[RPBE//rev-vdW-DF2] Ti(CH3)Cl2 adsorbed on Al-terminated γ-TiAl(110) (remark: the same calculation in rev-vdW-DF2 missed its lab check; may include the slab's own magnetism): formation energy ΔEf with respect to solid titanium and gaseous CH₄, HCl and H₂ = -2.59 eV